First-principles data

triclinic MgCr2O2(PO4)2 (P1, #1) | r²SCAN+U | other spins edge below the valence band top 1.10 eV | other spins edge above the conduction band bottom 1.93 eV